First-principles data

Q: What does harmonic transition-state theory on r²SCAN+rVV10//rev-vdW-DF2 give for the reaction Ru(C2H5)Cp(CO)2* → RuCp(CO)2* + C2H5* on Ru(10-15) precovered with 11.8 H per nm² (1.69 nm² cell) (remark: the same calculation in rev-vdW-DF2 missed its lab check on clean surfaces' barriers; may be too fast, as any rise to the separated fragments isn't counted)?
A: The log10 k<sub>f</sub>(200 °C) in s⁻¹ is 7.6, the log10 k<sub>f</sub>(300 °C) in s⁻¹ is 8.4, the log10 k<sub>f</sub>(400 °C) in s⁻¹ is 9.0 and the log10 of the unblocked reaction probability per gas-surface encounter at 300 °C (no blocking by the layer) is 0.0.

Task: estimate the harmonic transition-state theory on rev-vdW-DF2 result for the Langmuir–Hinshelwood step RhH(CO)<sub>4</sub>* + H* → Rh(CO)<sub>4</sub>* + H<sub>2</sub>* on the (111) surface of Rh precovered with 9.9 H per nm² (A = 1.01 nm²) (remark: this method missed its lab check on clean surfaces' barriers; an adsorbed state may be short-lived; it may split as it lands; the path may rise further; only an estimate, as no saddle converged; may be too fast, as any rise to the separated fragments isn't counted).
Answer: 200 °C forward rate constant per site at unit coverages, log10(k/s⁻¹) 7.3, 300 °C forward rate constant per site at unit coverages, log10(k/s⁻¹) 8.5 and 400 °C forward rate constant per site at unit coverages, log10(k/s⁻¹) 9.4

Q: What does harmonic transition-state theory on rev-vdW-DF2 give for the reaction Mo(acac)3* → Mo(acac)2* + acac* on Mo(110) precovered with 8.0 CO per nm² (1.75 nm² cell, acac: acetylacetonate) (remark: this method missed its lab check on clean surfaces' barriers; a lower path may have been missed; may be too fast, as any rise to the separated fragments isn't counted)?
A: The log10 k<sub>f</sub>(200 °C) in s⁻¹ is 9.3, the log10 k<sub>f</sub>(300 °C) in s⁻¹ is 10.2 and the log10 k<sub>f</sub>(400 °C) in s⁻¹ is 10.8.

Task: estimate the harmonic transition-state theory on RPBE//rev-vdW-DF2 result for cyclo[C(O)CCH<sub>2</sub>CHCCCH<sub>2</sub>CH<sub>2</sub>]_ads → cyclo[CCCH<sub>2</sub>CH<sub>2</sub>CCCH<sub>2</sub>CH]_ads + O_ads at the iridium (100) surface.
Answer: log10 k<sub>f</sub>(200 °C) in s⁻¹ -0.7, log10 k<sub>f</sub>(300 °C) in s⁻¹ 1.7, log10 k<sub>f</sub>(400 °C) in s⁻¹ 3.5 and base-10 logarithm of the per-site reverse rate constant in s⁻¹ at 300 °C and unit coverages 1.5